1. one H2 molecule on free-standing monolayer 1H-WS2 with a vacancy of one W and three of its S neighbours (cut from the upper face), upper-face physisorption minimum: HSE06-D3(BJ) on r²SCAN+rVV10 geometries (remark: the defect has reconstructed, with an atom moved to another site; the molecule can also react with the sheet) calculated Γ–Γ electronic gap with 77 membrane atoms per supercell 1.38 eV
2. hydroxyl-covered wurtzite-type ZnO(0001) bearing 5.6 bridge-bonded OH groups per square nanometer, F atom (bonded to Mo; accepting an H bond from O; one of 5 alike) of intact adsorbed MoF6, areal coverage of 0.92 per square nanometer: r²SCAN on r²SCAN+rVV10 geometries (remark: the slab has an unscreened polarization field; partly dissociated, with a bond stretched by over 18%; a bond of the surface opens) ground-state q_Bader(F) -0.64 e, Bader charge on F in the core-hole state, including the charge of the hole 0.02 e, gain in QTAIM electron population of the adsorbate due to the core hole (exaggerates the charge transfer) 0.26, spread of initial-state F 1s binding-energy shifts over like sites (maximum minus minimum) 0.24 eV
3. C [Fd-3m], Be on C's site next to Mg on C's site, charge 0, spin 1, about C3v symmetry, nucleus: C with 3 C at 1.49 to 1.51 Å and 1 Mg at 2.00 Å, with the most spin, mean of 3 alike: r²SCAN on HSE06 geometries (remark: in a test radical the isotropic part was over 25% off the all-electron value) isotropic HFCC for ¹³C 62.1 MHz, ¹³C anisotropic hyperfine parameter b (A∥ = a + 2b) 25.3 MHz
4. surface-hydroxylated m-ZrO₂(1̄11) (4.5 OH_br/nm²), surface Zr atom (bonded to 6 O, and to Cl of the adsorbate; 1.6 Å below the adsorbate-free surface's top heavy atom; one of 2 alike) beside the adsorbed product of the step O-H* + TiCl4 → O-TiCl3* + HCl, areal coverage of 0.75 per square nanometer: r²SCAN on r²SCAN+rVV10 geometries (remark: the product may have lower forms) ground-state q_Bader(Zr) 2.63 e, Bader charge on Zr in the core-hole state, including the charge of the hole 2.68 e, spread of initial-state Zr 3d5/2 binding-energy shifts over like sites (maximum minus minimum) 0.18 eV
5. fluorinated bixbyite Y2O3(111), with 3.1 F per nm², reaction Y* + 3 F* + 2 PMe3(g) → Y vacancy + YF3(PMe3)2(g) at a top Y atom (originally bonded to 3 O and 3 F), 1.94 nm² cell: HSE06-D3(BJ)//r²SCAN+rVV10 (remark: not checked against measurements) overall reaction energy per atom removed 6.42 eV
6. bare C54-phase TiSi₂(001), C atom (bonded to 3 H and N; C-N 1.47 Å; one of 3 alike) of intact adsorbed W(NtBu)2(NMe2)2, areal coverage of 0.64 per square nanometer: r²SCAN on r²SCAN+rVV10 geometries (remark: the thin slab distorts; the surface is metastable, as it has a lower form; partly dissociated, with a bond stretched by over 18%; a bond of the surface opens) ground-state q_Bader(C) 0.31 e, Bader charge on C in the core-hole state, including the charge of the hole -0.80 e, gain in QTAIM electron population of the adsorbate due to the core hole (exaggerates the charge transfer) 0.54, spread of initial-state C 1s binding-energy shifts over like sites (maximum minus minimum) 0.08 eV
7. Ru at the coincidence interface of Ir(111) with N-terminated TiN(111), one solute atom per 1.02 nm², matched at 16:13 surface cells, rotated by 13.9°, TiN strained by 0.8% and 0.8%: r²SCAN (remark: this method missed its lab check; an idealized interface, with no sites tried inside the TiN) Rice-Wang strengthening energy per solute atom (positive = strengthening, negative = embrittling), solute remaining on the TiN surface 1.34 eV, change in ideal work of separation per unit area on solute segregation, solute remaining on the TiN surface 0.21 J m⁻²
8. amorphous In-Ga-O with In:Ga = 1:5, O atom (bonded to 3 Ga; 3.00 Å from the defect) at an O vacancy holding two H (charge +2; as one H on metal and a hydroxyl; the missing O was bonded to 3 Ga; nearest metals Ga at 1.8 Å, Ga at 2.1 Å, Ga at 2.1 Å, Ga at 3.1 Å and Ga at 3.6 Å): HSE06 on r²SCAN geometries (remark: such values missed their lab check; a learned potential made the glass) oxygen-17 quadrupolar coupling C_Q 2.54 MHz
9. hydrogen transfer to the surface (CoH(PF₃)₄* → Co(PF₃)₄* + H*) on Si-terminated CoSi₂(111) with an initial Si adatom density of 6.1 nm⁻², in-plane cell area 1.49 nm²: harmonic transition-state theory on RPBE//rev-vdW-DF2 (remark: the surface itself rearranges; the barrier may be too low, as DFT didn't follow the whole path) log10 of the reverse rate coefficient in s⁻¹ per surface site at 300 °C, for unit coverages of the reacting species 1.5
10. gas-phase oxygen transfer Ir(acac)(cod) + N2O → IrO(acac)(cod) + N2, acac: acetylacetonate, cod: 1,5-cyclooctadiene: transition-state theory with Eckart tunneling on ωB97M-V//ωB97X-D3(BJ) (remark: this method missed its lab check on rates; needs a change of spin, so may be far slower; strong spin-orbit coupling is left out; a far lower saddle may exist) log10 of the per-collision reaction probability at 100 °C for the triplet pathway in the high-pressure limit -24.7, log10 of the per-collision reaction probability at 200 °C for the triplet pathway in the high-pressure limit -20.2, log10 of the per-collision reaction probability at 300 °C for the triplet pathway in the high-pressure limit -17.3, log10 of the per-collision reaction probability at 400 °C for the triplet pathway in the high-pressure limit -15.2
11. reaction MoO2(acac)2* → MoO2(acac)* + acac* on Mo(110) precovered with 11.4 Si per nm², 1.75 nm² cell, acac: acetylacetonate: harmonic transition-state theory on rev-vdW-DF2 (remark: this method missed its lab check on clean surfaces' barriers; the barrier may be too high, as the path starts above the reactants' lowest state; DFT didn't follow the whole path; may be too fast, as any rise to the separated fragments isn't counted) base-10 logarithm of the forward reaction rate constant in s⁻¹ at 200 °C 1.9, base-10 logarithm of the forward reaction rate constant in s⁻¹ at 300 °C 3.7, base-10 logarithm of the forward reaction rate constant in s⁻¹ at 400 °C 4.9, log10 of the reaction probability per incident gas molecule at 300 °C 0.0
12. monoclinic HfO₂ [P2₁/c], Rh interstitial, charge +2, spin 1/2, about Ci symmetry, nucleus: Rh with 4 O at 2.00 to 2.01 Å and 2 Hf at 2.57 Å, part of the defect and with the most spin: HSE06 Voronoi spin population of the atom 0.815 electrons, integrated s spin density inside the atomic PAW sphere 0.023 electrons, Np↑ − Np↓ in the atom's PAW sphere 0.001 electrons, Nd↑ − Nd↓ in the atom's PAW sphere 0.736 electrons
13. interstitial O near SiO₂ on Si-strained Si₀.₇₅Ge₀.₂₅(001), d = 1.7 Å from interface 1 into Si₀.₇₅Ge₀.₂₅, q = +2: 3 Si neighbours, q = 0: 2 Si neighbours: HSE06 (remark: one site in one model; its rebonding leaves an atom further out short of a bond; this method missed its lab check) isotropic Ge-73 hyperfine coupling constant of the atom with the largest spin density, charge state +1 -113.0 MHz
14. CH₃OH* → CH₂OH* + H* step on rhodium(111) carrying 2.5 preadsorbed N,N'-dimethylacetamidinate (Me-amd) ligands per nm², 1.57 nm² cell, Me-amd: N,N'-dimethylacetamidinate: RPBE//rev-vdW-DF2 reaction barrier measured from the adsorbed reactant 1.17 eV, ETS − E(separately adsorbed products) 0.67 eV
15. amorphous In-Ga-O with In:Ga = 1:2, O atom (bonded to 1 In and 2 Ga; 3.44 Å from the defect) at interstitial H (charge -1; as H on metal; nearest metals Ga at 1.7 Å, In at 1.9 Å, In at 2.4 Å, Ga at 2.9 Å and Ga at 3.4 Å): HSE06 on r²SCAN geometries (remark: such values missed their lab check; a learned potential made the glass; usually not the lowest form at this charge) oxygen-17 quadrupolar coupling C_Q 5.17 MHz
16. W substituting for Al at the coincidence interface of Al-terminated θ-CuAl2(001) with Ti(0001), A = 1.08 nm² per solute, coincidence lattice of 3:15 surface meshes, azimuthal rotation 15°, Ti strained by 0.1% and -3.6%: RPBE (remark: not checked against measurements; an idealized interface, with no sites tried inside the Ti; the partner has distorted; the interface was relaxed in a higher electronic state) ΔE_seg for the lowest-energy segregation site, bulk CuAl₂ substitutional reference (negative = attractive) -0.85 eV
17. clean silver (111) surface, ordered monolayer of the carboxylic acid C13H23F3O2 (R-COOH → RCOO* + ½ H2, R = 12,12,12-trifluorododecyl), 3.97 molecules/nm², 2 per cell: optB88-vdW on rev-vdW-DF2 geometries (remark: not checked against measurements) monolayer formation energy per molecule from the uncoated substrate and the vapor (negative values favorable) -1.76 eV
18. clean nickel (111) surface, ordered monolayer of the phosphonic acid C18H39O3P (R-PO(OH)2 → RPO3* + H2, R = octadecyl): optB88-vdW on rev-vdW-DF2 geometries (remark: this kind of calculation missed its lab check) most favourable monolayer density in terms of energy per molecule (of 3.21, 3.85 and 4.81) 4.81 molecules/nm²
19. gas-phase dissociation Y(NH2)(OiPr)2 → Y(NH2)(OiPr) + OiPr: PBE0-D3(BJ)//ωB97X-D3(BJ) (remark: not checked against measurements) ΔE_diss(0 K) 4.67 eV
20. H at an interstitial site in amorphous In-Ga-Zn oxide (In:Ga:Zn = 3:1:1 at. ratio), simulation cell of 168 atoms, sample ID 2, Fermi level at the conduction band bottom, energies vs. ½H₂: DD-PBE0 (remark: a learned potential made the glass; not checked against measurements) minimum formation energy across sites in the -1 charge state, excluding non-hydride configurations at -1 0.47 eV
21. C₃H₅O₃⁻ binding to [Ce(H₂O)₈]³⁺ in water (giving [Ce(C₃H₅O₃)(H₂O)₇]²⁺ + H₂O), ligand, in any protonation state: L-lactate: ωB97M-V/SMD//B3LYP-D4 with no outer waters (remark: this method missed its lab check; the method's mean absolute error on like measurements is 9.3 log units) log K for binding at 25 °C 7.0, standard reaction free energy ΔG° at 25 °C -40.1 kJ/mol
22. bare β-Si3N4(0001), surface Si atom (bonded to 4 N; 0.6 Å below the adsorbate-free surface's top heavy atom) beside reacted MoF6 (split into F3Mo (on N) and 3 × F (on Si)), coverage 0.67 per nm²: HSE06 ΔSCF on r²SCAN+rVV10 geometries (remark: its lab check passed, but had no case like this; the surface is metastable, as it has a lower form; other products may be lower) Si 2p3/2 binding energy (referenced to the vacuum level of the adsorbate-free surface, calibrated to one measured line) 107.83 eV, Si 2p3/2 relative binding energy (substrate line set to zero) 1.02 eV
23. a-InGaZnO (In:Ga:Zn = 1:3:6), Ga atom (bonded to 5 O; to 4 O without the defect; 2.64 Å from the defect) at interstitial H (charge -1; as a hydroxyl; nearest metals Zn at 2.6 Å, Zn at 2.6 Å, Zn at 2.6 Å, Ga at 2.6 Å and Zn at 2.8 Å): HSE06 on r²SCAN geometries (remark: such values missed their lab check; a learned potential made the glass; it may ionize in a larger cell; metals trap two of the electrons, and in HSE06 such forms are almost never as stable as charge +1; includes a lasting rearrangement of the glass) ⁷¹Ga quadrupole coupling C_Q (eQV_zz/h) 11.5 MHz
24. gaseous CoCp(NCMe), name: (acetonitrile)(cyclopentadienyl)cobalt: ωB97M-V without VV10//ωB97X-D3(BJ) (remark: not checked against measurements; a ground state's spin is unsure) mean electronic polarisability at zero frequency 16.7 Å³